Computed values

With DFT-HSE06, we obtain for TlUSbO$_6$ (Imma) a calculated direct gap E$_g$^dir of 3.41 eV, a calculated band gap including spin-orbit coupling of 3.22 eV and a calculated minimum direct band gap with spin-orbit coupling of 3.22 eV.
With DFT-r2SCAN, we obtain for Pt5Zn4Al (P4/mmm) a Bader partial charge averaged over Pt sites of -0.97 e, a Bader partial charge averaged over Zn sites of 0.65 e and a Bader partial charge averaged over Al sites of 2.24 e.